DFT results

- monoclinic InGaZnO4 (indium gallium zinc oxide) (P2/m), complex formed by an interstitial F atom and substitutional Hf on the In site, chemically ordered alloy: HSE06 hybrid DFT (remark: Hf_In–F_i(+2) can rearrange into a lower defect; the host may rearrange around Hf_In–F_i(+1); Hf_In–F_i can rearrange into a lower defect) (+2/+1) charge transition level above the VBM 0.24 eV, (+2/+1) charge transition level below the CBM 2.74 eV